At the vdW-DF2 level, GeSb4Se7 (P-3m1, no. 164) shows a cell volume per atom of 30.8 Å^3/atom.